DFT results

When GeSi5C6 in P3m1 is calculated with PET-MAD-S 1.6 (machine-learned potential), the formation energy is -0.22 eV per atom. When Na3AuBr4 in I4/mmm is calculated with PBE+D3 (remark: doubtful: it includes the strain energy of another functional's geometry), the formation energy is -1.30 eV per atom. When Cd8Se3Te5 in Pm (Pm order with 46% unlike pairs) is calculated with LAK (remark: doubtful: it includes the strain energy of another functional's geometry), the formation energy is -0.67 eV per atom. When Ta2Nb3C5 in Immm is calculated with r2SCAN, the formation energy is -0.72 eV per atom. When LaAlSe3 in R-3c is calculated with PBEsol, the formation energy is -1.33 eV per atom. When TiZr3O8 in Pmm2 is calculated with PBE, the formation energy is -3.26 eV per atom. We ran optB88-vdW on Mn2Ni4AuSi in R-3m (remark: doubtful: it includes the strain energy of another functional's geometry) and found that its formation energy is -0.16 eV per atom. When SnSi2O6 in C2 is calculated with SevenNet-l3i5 (machine-learned potential), the formation energy is -2.29 eV per atom. When Y3ScIn4Al4N12 in P3m1 is calculated with PBEsol, the formation energy is -0.87 eV per atom. When rock-salt scandium nitride is calculated with PBE, the formation energy is -1.93 eV per atom. Experimentally, it has a formation enthalpy of -285 kJ/mol (298 K). When Sn2Ge5Si5 in P3m1 is calculated with PBE, the formation energy is 0.09 eV per atom. When Ru3Ni2Ge2Si3 in Cmmm is calculated with PBE+D3(BJ), the formation energy is -0.47 eV per atom. We ran r2SCAN+D3(BJ) on bismuth arsenide in F-43m (remark: doubtful: it includes the strain energy of another functional's geometry) and found that its formation energy is 0.31 eV per atom. When RbNaMg2F6 in P4/mmm is calculated with PET-MAD-S 1.6 (machine-learned potential), the formation energy is -3.52 eV per atom. When HfSSe in P3m1 (P3m1 order with 38% unlike pairs) is calculated with PBE+D3(BJ), the formation energy is -1.51 eV per atom. We ran PET-OMat-S (machine-learned potential) on La2Mn2I in P-6m2 and found that its formation energy is -0.47 eV per atom. When rubidium magnesium fluoride in Pm-3m is calculated with PBE (remark: doubtful: it includes the strain energy of another functional's geometry), the formation energy is -3.22 eV per atom. We ran LDA on BeCd2ZnSe4 in Pmm2 (remark: doubtful: it includes the strain energy of another functional's geometry) and found that its formation energy is -0.60 eV per atom. When HfZrO4 in P21 is calculated with PBEsol, the formation energy is -3.63 eV per atom. We ran PBE on Ta2NbBiO10 in Pm and found that its formation energy is -2.23 eV per atom. When MgZn5Se6 in Pmm2 is calculated with PBEsol, the formation energy is -0.75 eV per atom. We ran LDA on Zr4S5Se3 in P3m1 (remark: doubtful: it includes the strain energy of another functional's geometry) and found that its formation energy is -1.66 eV per atom. We ran LAK on Ca2FeSbO6 in P4/mmm (remark: doubtful: it includes the strain energy of another functional's geometry) and found that its formation energy is -2.36 eV per atom. We ran PBE on PbTaCSn in P3m1 and found that its formation energy is 0.71 eV per atom.